DFT results

Q: What does hybrid DFT (HSE06) give for orthorhombic Li$_2$O$_5$Zn$_4$ (space group Pnnm, orthorhombic)?
A: The calculated band gap is 2.94 eV.

Q: What does hybrid DFT (HSE06) give for antiperovskite GeOSr$_3$ (space group Pnma, orthorhombic)?
A: The calculated band gap is 0.73 eV.